Relaxed structures from a DFT study of the gas-phase protolysis SnCl2 + CH3SH → Sn(CH3S)Cl + HCl

They can include metastable forms and fragments. Learned potentials proposed many of the starting structures.

A free molecule (1 C, 1 Cl, 3 H, 1 S and 1 Sn atoms, singlet), relaxed in ωB97X-D3(BJ):
7
pbc="F F F"
Sn -1.417 2.001 -0.485
C 0.233 -0.89 0.213
H 0.762 -0.346 1.006
H 0.771 -0.755 -0.733
H 0.195 -1.959 0.464
S -1.48 -0.316 0.069
Cl 0.935 2.265 -0.535

The reactants' complex (1 C, 2 Cl, 4 H, 1 S and 1 Sn atoms, singlet), relaxed in ωB97X-D3(BJ):
9
pbc="F F F"
Sn -1.306 1.397 1.476
Cl 1.034 1.581 1.927
Cl -1.51 -0.955 1.903
C 0.774 -0.477 -0.791
H 1.654 0.127 -0.539
H 0.52 -1.122 0.059
H 0.962 -1.059 -1.701
S -0.562 0.695 -1.094
H -1.565 -0.187 -1.24
